First-principles data

optB86b-vdW predicts that TaS2 (space group Pa-3) has a density of states N(E) averaged over approximately EF ± 0.4 eV of 0.882 states/eV per atom.
SOGGA gives Bi₈Ni₃PdRu₄ (space group P3̄m1) a density of states N(E) averaged over approximately EF ± 0.4 eV of 0.719 states/eV per atom.
r²SCAN gives MoNb₂ReSe₈ (space group P3m1) (cell parameters taken from Nb₂MoReS₈) a density of states N(E) averaged over approximately EF ± 0.4 eV of 0.403 states/eV per atom, a spin polarization P close to the Fermi level of 2.06 % and a maximum spin magnetic moment on a single atom of 0.523 μB.
HSE gives Nb15Co (space group Cmmm) (+1.6% uniaxial strain along [010]) a density of states N(E) averaged over approximately EF ± 0.4 eV of 0.954 states/eV per atom.
HISS gives C₅GeSi₄Sn₂ (space group Pmm2) (at 5 GPa) a density of states N(E) averaged over approximately EF ± 0.4 eV of 0.024 states/eV per atom.
GGA-PBEsol predicts that Cu₂V (space group Cmcm) (cell parameters taken from VAu₂) has a density of states N(E) averaged over approximately EF ± 0.4 eV of 0.985 states/eV per atom and a maximum spin magnetic moment on a single atom of 2.036 μB.
r²SCAN predicts that Co₉Ga₂Zn (space group P4/mmm) (-3% biaxial strain parallel to (001)) has a density of states N(E) averaged over approximately EF ± 0.4 eV of 0.995 states/eV per atom, a spin polarization P close to the Fermi level of -73.78 % and a maximum spin magnetic moment on a single atom of 1.790 μB.
GGA-PBEsol gives orthorhombic MnCoSi (space group Pnma) (+2% uniaxial strain along [010], other dimensions held) a density of states N(E) averaged over approximately EF ± 0.4 eV of 0.695 states/eV per atom, a spin polarization P close to the Fermi level of -23.73 %, a maximum spin magnetic moment on a single atom of 2.814 μB, a strain energy of 3.647 meV/atom and a uniaxial tensile stress (negative in compression) of 5.480 GPa. Measurements on unstrained MnCoSi (TiNiSi type, Pnma) find an ordered moment of 2.6 μB (for Mn).
r²SCAN predicts that Mo₃S₂Te₆Ti (space group P3m1) has a density of states N(E) averaged over approximately EF ± 0.4 eV of 0.263 states/eV per atom.
HSE gives CrNi₅Ti₆ (space group Cmmm) a density of states N(E) averaged over approximately EF ± 0.4 eV of 0.614 states/eV per atom.
GGA-PBEsol gives Al₄CCa₄N₃P₄ (space group I4mm) a density of states N(E) averaged over approximately EF ± 0.4 eV of 0.320 states/eV per atom.
AM05 predicts that Al3In3P2N3Sb (space group Pmm2) (+1% biaxial strain in the (100) plane, other dimensions held) has a density of states N(E) averaged over approximately EF ± 0.4 eV of 0.253 states/eV per atom.
PBEsol+U gives Gd₃OZr (space group P4̄m2) a density of states N(E) averaged over approximately EF ± 0.4 eV of 0.942 states/eV per atom and a maximum spin magnetic moment on a single atom of 6.988 μB.
vdW-DF-C09 predicts that Co₃Sn₄ (space group C2/m) (NM calculation) has a density of states N(E) averaged over approximately EF ± 0.4 eV of 1.016 states/eV per atom.
GGA-PBEsol gives AsBa₂BiCu₂ (space group P6̄m2) (at 0.5 GPa) a density of states N(E) averaged over approximately EF ± 0.4 eV of 0.244 states/eV per atom.
rev-vdW-DF2 predicts that C₂HfN₂Ti₂Zr (space group C2/m) has a density of states N(E) averaged over approximately EF ± 0.4 eV of 0.330 states/eV per atom.